Calculated properties

## zero-bias junction of FE Hf₀.₅Zr₀.₅O₂(001) (Pca2_1) with Ta-terminated TaN(111) on both sides, t = 8 cation layers, ordered alloy, B1 TaN strain-matched to the film, abrupt monodomain model, P = 0 for cubic fluorite, 1/2 excess H per outermost cation at the top interface, P pointing from top to bottom
LDA on r²SCAN+rVV10 geometries results
remark: not checked against measurements; an electrode reconstructed in the reference capacitor; includes any change in the interface's reconstruction
energy change from the stoichiometric interface (relative to H2 at 0 K, uncorrected): -1.01 eV per H added